Calculated properties

formula & space group & functional & result \\
\hline
Y5AuTe4 & I4/m & r²SCAN+rVV10 & real part of the dielectric constant at a wavelength of 633 nm 1.3; Im(ε) at 633 nm 8.3 \\
TbNi2Ge2 & I4/mmm & r²SCAN & formation energy from the elements -0.73 eV atom⁻¹ \\
orthorhombic La$_{2}$AuGa$_{3}$ & Pmm2, no. 25 & r²SCAN & mean Bader basin volume V$_{Bader}$ of La 23.6 Å^3; mean Bader basin volume V$_{Bader}$ of Au 29.0 Å^3; mean Bader basin volume V$_{Bader}$ of Ga 23.0 Å^3 \\
orthorhombic Ni$_{5}$As & Cmmm, no. 65 & r²SCAN & reflectance (λ = 450 nm) 61 %; reflectance (λ = 550 nm) 66 %; reflectance (λ = 633 nm) 66 %; reflectance (λ = 650 nm) 66 % \\
tetragonal Rh$_{3}$PdZn$_{4}$ & I4/mmm, no. 139 & r²SCAN & interband imaginary permittivity ε″ at 3 eV 11; interband imaginary permittivity ε″ at 5 eV 5.0 \\
ZnBeS2 & I-42d & r²SCAN & ratio of bulk to shear moduli (K/G) 1.75; longitudinal sound velocity 6.71 km/s; transverse wave speed c$_{T}$ 3.83 km/s; average speed of sound 4.25 km/s; Θ$_{D}$ 494 K; κ$_{ph}$,min 1.2 W m⁻¹ K⁻¹ \\
monoclinic C$_{14}$H$_{12}$BrF$_{3}$O$_{2}$ & P2$_{1}$, no. 4 & r²SCAN+rVV10 & first-neighbor distance r(C–H) 1.08 angstrom; first-neighbor distance r(C–O) 1.20 angstrom; shortest C–C distance 1.34 angstrom; first-neighbor distance r(C–F) 1.34 angstrom; first-neighbor distance r(C–Br) 1.90 angstrom \\
tetragonal Nb$_{2}$RhIr & P4/mmm, no. 123 & r²SCAN & σ$_{abs}$/V for a small spherical nanoparticle in water at λ = 400–700 nm 8.5 μm²/μm³; σ$_{abs}$/V for a small spherical nanoparticle in water at λ = 700–1350 nm 5.8 μm²/μm³ \\